First-principles data

formula & symmetry & system & method & remark & result \\
\hline
FeTe & - & sheet & GGA-PBEsol & doubtful & average DOS within approximately ±0.2 eV of the Fermi level 0.442 states/eV per atom; spin polarization near EF -29.56 % \\
Ti2CO2 & I-4m2 & +1% uniaxial strain along [100] & GGA-PBEsol & - & ΔE vs. the undeformed cell 0.695 meV/atom; axial stress under uniaxial loading (tensile positive) 1.693 GPa \\